LAK predicts that CaAuSn (Imm2, No. 44) (relaxed using the r2SCAN functional, a the shortest axis and c the longest) has a specific Sharvin conductance, (111) plane of 0.280 ×10¹⁵ S/m².
hybrid DFT (HSE06) predicts that YNiSi3 (Cmmm, No. 65) (after r2SCAN structural relaxation, unit cell with a < c < b) has a specific Sharvin conductance, (111) plane of 0.420 ×10¹⁵ S/m².
DFT (r2SCAN) gives BaNi2P2 (I4/mmm, No. 139) (r2SCAN lattice parameters and atomic positions) a specific Sharvin conductance, (001) plane of 0.373 ×10¹⁵ S/m², a specific Sharvin conductance, (100) plane of 0.827 ×10¹⁵ S/m², a specific Sharvin conductance, (110) plane of 0.824 ×10¹⁵ S/m², a specific Sharvin conductance, (101) plane of 0.806 ×10¹⁵ S/m² and a specific Sharvin conductance, (111) plane of 0.812 ×10¹⁵ S/m².
DFT-PBEsol predicts that anti-Th3P4-type La4Sb3 (r2SCAN lattice parameters and atomic positions) (remark: without dispersion, so weakly bound layers or chains may lie too far apart) has a specific Sharvin conductance, (001) plane of 0.293 ×10¹⁵ S/m², a specific Sharvin conductance, (110) plane of 0.281 ×10¹⁵ S/m² and a specific Sharvin conductance, (111) plane of 0.286 ×10¹⁵ S/m².
r2SCAN+SOC predicts that L21 Rh2CuSn (remark: not checked against measurements) has a specific Sharvin conductance, (001) plane of 0.580 ×10¹⁵ S/m², a specific Sharvin conductance, (110) plane of 0.531 ×10¹⁵ S/m², a specific Sharvin conductance, (111) plane of 0.550 ×10¹⁵ S/m² and an average Sharvin conductance per unit area over all plane orientations of 0.551 ×10¹⁵ S/m².
DFT (r2SCAN) gives Hg (Im-3m) (r2SCAN structure) (remark: the lattice has imaginary phonons at 295 K in one or more functionals) a specific Sharvin conductance, (001) plane of 0.297 ×10¹⁵ S/m², a specific Sharvin conductance, (110) plane of 0.317 ×10¹⁵ S/m² and a specific Sharvin conductance, (111) plane of 0.321 ×10¹⁵ S/m².
r2SCAN+SOC predicts that L12 TiRh3 (r2SCAN lattice parameters and atomic positions) has a specific Sharvin conductance, (001) plane of 1.05 ×10¹⁵ S/m², a specific Sharvin conductance, (110) plane of 1.03 ×10¹⁵ S/m² and a specific Sharvin conductance, (111) plane of 1.06 ×10¹⁵ S/m².
hybrid DFT (HSE06) predicts that Heusler ScNi2Ga (r2SCAN lattice parameters and atomic positions) has a specific Sharvin conductance, (001) plane of 0.785 ×10¹⁵ S/m², a specific Sharvin conductance, (110) plane of 0.880 ×10¹⁵ S/m² and a specific Sharvin conductance, (111) plane of 0.945 ×10¹⁵ S/m².